{"formula": "SiGe3N4O2", "sg": "P1, triclinic", "case": "neutral vacant N site (Va_N) (site 1 of 4), 30-atom cell, chemical potentials of the pure elements", "xc": "PW91", "remark": "doubtful: it includes the strain energy of another functional's geometry", "E_form [eV]": 3.39}
{"formula": "α-sodium metaaluminate", "sg": "R-3m, rhombohedral", "case": "neutral vacant Al site (Va_Al), +1.2% biaxial strain in the (0001) plane of the ordered structure, 28-atom supercell, referenced to the pure elements", "xc": "RPBE", "remark": "doubtful: it includes the strain energy of another functional's geometry", "E_form [eV]": 10.84}
{"formula": "Sn3ZnO4", "sg": "Pmm2", "case": "neutral Zn-on-Sn antisite (site 2 of 2), 32-atom cell, from the pure elements", "xc": "r²SCAN+D3(BJ)-ATM", "remark": "doubtful: it includes the strain energy of another functional's geometry", "E_form [eV]": 0.50}
{"formula": "MgZnSiO4", "sg": "Imma, orthorhombic", "case": "neutral native O interstitial (O_i), 28-atom cell, chemical potentials of the pure elements", "xc": "rVV10", "remark": "doubtful: it includes the strain energy of another functional's geometry", "E_form [eV]": 1.71}
{"formula": "InAlP2", "sg": "Pmc21", "case": "neutral Al vacancy, 32-atom cell, from the pure elements", "xc": "r²SCAN+rVV10", "E_form [eV]": 5.63}
{"formula": "Pt3Bi2S2", "sg": "I213", "case": "neutral Bi vacancy, 28-atom cell, from the pure elements", "xc": "r2SCAN meta-GGA", "remark": "doubtful: it includes the strain energy of another functional's geometry", "E_form [eV]": 1.35}
{"formula": "distrontium titanate (Sr2TiO4)", "sg": "Immm, orthorhombic", "case": "neutral vacant Sr site (Va_Sr), (100) biaxial strain ε = -0.75%, 35-atom cell, relative to the pure elements", "xc": "r2SCAN meta-GGA", "E_form [eV]": 8.99}
{"formula": "intermetallic NiCuAl2", "sg": "P4/mmm, tetragonal", "case": "neutral vacant Al site (Va_Al), 32-atom cell, chemical potentials of the pure elements", "xc": "DFT (PBE)", "E_form [eV]": 1.60}
{"formula": "zinc-blende aluminium phosphide", "sg": "F-43m, cubic", "case": "neutral antisite P on the Al sublattice (P_Al), P-rich case, periodic cell with 54 atoms", "xc": "DFT (PBE)", "E_form [eV]": 1.73}
{"formula": "In3AlP3As", "sg": "Pm", "case": "neutral In vacancy (site 1 of 3), 32-atom cell, from the pure elements", "xc": "DFT (PBE)", "E_form [eV]": 4.09}
{"formula": "copper silver sulfide (AgCuS)", "sg": "Cmcm, orthorhombic", "case": "neutral vacant Cu site (Va_Cu), 24-atom cell, chemical potentials of the pure elements", "xc": "DFT-LDA", "remark": "doubtful: it includes the strain energy of another functional's geometry", "E_form [eV]": 0.51}
{"formula": "molybdenum rhenium sulfide (MoReS4)", "case": "neutral vacant Re site (Va_Re) in a sheet, 36-atom cell, chemical potentials of the pure elements", "xc": "DFT-LDA", "E_form [eV]": 1.45}